DFT results

Calculations on the cubic ZrOS (001) surface (5.7 Å film) with HSE06@PBE yield an IP of 6.09 eV.